P-type conduction in Al₆(BO₃)₅F₃ [P6₃/m, No. 176] was studied in HSE06+SOC (remark: The holes are so heavy that they may hop rather than move in bands, which the calculation assumes), where its thermopower S with 1e+18 carriers/cm³ at 600 K equals 819 uV/K, its thermopower S with 1e+19 carriers/cm³ at 600 K equals 620 uV/K, its thermopower S with 1e+20 carriers/cm³ at 600 K equals 422 uV/K and its thermopower S with 1e+21 carriers/cm³ at 600 K equals 227 uV/K.